GGA-PBEsol run on CoNi4Al5 (P4/mmm), -0.5% uniaxial strain along [100] finished: unit cell dimension c = 14.41 Å, theoretical density = 6.126 g cm⁻³, ⟨dNN⟩ = 2.468 Å, minimum first-shell coordination distance d_min of Al = 2.458 Å, maximum first-shell bond length around aluminum = 2.477 Å, strain averaged over the two transverse directions = 0.179 %
GGA-PBEsol run on ordered Ta0.5Nb0.5C (P-6), under biaxial strain of -2% in the (10-10) plane finished: unit cell dimension c = 5.886 Å, theoretical density = 10.46 g cm⁻³, ⟨dNN⟩ = 2.139 Å, minimum first-shell coordination distance d_min of Nb = 2.170 Å, maximum first-shell bond length around niobium = 2.196 Å, strain perpendicular to the (10-10) plane = 3.210 %
GGA-PBE run on wurtzite ZnSe (P6_3mc), under biaxial strain of -1.2% in the (10-10) plane finished: unit cell dimension c = 6.572 Å, theoretical density = 5.147 g cm⁻³, ⟨dNN⟩ = 2.471 Å, minimum first-shell coordination distance d_min of Se = 2.471 Å, maximum first-shell bond length around selenium = 2.481 Å, strain perpendicular to the (10-10) plane = 0.975 % [lab value: unstrained ZnSe (wurtzite, P63mc): a = 3.98, c = 6.53 Å, density 5.26 g/cm³ (300 K)]
rev-vdW-DF2 run on WSeTe (P-6m2) (remark: doubtful) finished: unit cell dimension c = 13.62 Å
r²SCAN run on TiSi3O8 (P3m1), under biaxial strain of +4.5% in the (10-10) plane finished: unit cell dimension c = 9.359 Å, theoretical density = 1.858 g cm⁻³, ⟨dNN⟩ = 1.643 Å, minimum first-shell coordination distance d_min of Ti = 1.771 Å, maximum first-shell bond length around titanium = 1.890 Å, strain perpendicular to the (10-10) plane = -4.602 %
rev-vdW-DF2 run on PbTiS3 (R3m), under uniaxial strain of +3% in the [11-20] direction finished: unit cell dimension c = 29.35 Å, theoretical density = 5.221 g cm⁻³, ⟨dNN⟩ = 2.529 Å, minimum first-shell coordination distance d_min of Pb = 2.636 Å, maximum first-shell bond length around lead = 2.646 Å, strain averaged over the two transverse directions = -0.857 % [lab value: unstrained PbTiS3 (tetragonal): density 5.6 g/cm³ (experimental density)]
GGA-PBE run on MoPdGe (P-62m), under biaxial strain of -1.5% in the (10-10) plane finished: unit cell dimension c = 3.874 Å, theoretical density = 9.980 g cm⁻³, ⟨dNN⟩ = 2.501 Å, minimum first-shell coordination distance d_min of Ge = 2.406 Å, maximum first-shell bond length around germanium = 2.666 Å, strain perpendicular to the (10-10) plane = 1.690 %
GGA-PBEsol run on CuTaO3 (R-3c), at 6 GPa (remark: doubtful) finished: unit cell dimension c = 14.03 Å
GGA-PBEsol run on Fe2PtNi9 (P4/mmm), under biaxial strain of +3% in the (100) plane finished: unit cell dimension c = 10.85 Å, theoretical density = 10.32 g cm⁻³, ⟨dNN⟩ = 2.449 Å, minimum first-shell coordination distance d_min of Ni = 2.419 Å, maximum first-shell bond length around nickel = 2.650 Å, strain perpendicular to the (100) plane = -3.656 %
GGA-PBE run on ZnSnN2 (R3m), +2.25% biaxial strain in the (11-20) plane finished: unit cell dimension c = 17.00 Å, theoretical density = 6.065 g cm⁻³, ⟨dNN⟩ = 2.080 Å, minimum first-shell coordination distance d_min of N = 2.053 Å, maximum first-shell bond length around nitrogen = 2.195 Å, strain perpendicular to the (11-20) plane = -1.354 %
r²SCAN+rVV10 run on BN (P-6m2) (remark: doubtful) finished: unit cell dimension c = 6.507 Å [lab value: a = 2.504, c = 6.674 Å (α-BN, graphite type)]
r²SCAN run on chalcopyrite CdGeP2 (I-42d), under uniaxial strain of -0.75% in the [100] direction finished: unit cell dimension c = 10.87 Å, theoretical density = 4.574 g cm⁻³, ⟨dNN⟩ = 2.391 Å, minimum first-shell coordination distance d_min of Cd = 2.562 Å, maximum first-shell bond length around cadmium = 2.563 Å, strain averaged over the two transverse directions = 0.260 % [lab value: unstrained CdGeP2 (chalcopyrite, I-42d): a = 5.741, c = 10.775 Å (298 K), density 4.48 g/cm³]